When GaAs(110) (4.0 Å thick film) is calculated with DFT (r2SCAN), the ionization potential is 5.45 eV. In the lab, it shows an ionisation energy of 5.48 eV (single crystal, (110) face, 1x1 surface).
We ran RPBE on CuAgBr2(11-20) (R3m) (8.1 Å thick film) and found that its ionization potential is 5.27 eV.
We ran DFT (r2SCAN) on AlSb(110) (13.1 Å thick film) and found that its surface energy is 0.66 J/m².
When MnCdV2O7 (C2) is calculated with DFT (PBEsol) (remark: not the ground state; doubtful: it includes the strain energy of another functional's geometry), the energy of formation is -2.05 eV per atom.